initially bare TiN(100), then modified (N replaced by O: 2.8 per nm²), recoil ejection of O from the surface, kick along the outward normal to the O atom, which has 5 O-Ti bonds to the surface and lies 0.14 Å below the highest atom, 0.71 nm² cell at 0 K, one trajectory after a recoil of 9.485 eV; r²SCAN molecular dynamics; peak restoring force on O: 3.73 eV/Å; vertical rise Δz of O at maximum force: 1.88 Å; exit angle relative to the surface normal as the oxygen breaks free: 9 deg; in-plane Ek of the O recoil as it escapes the surface: 0.03 eV; slab KE as O clears the surface: 0.44 eV; maximum atomic displacement in the slab as the O atom clears the surface: 0.18 Å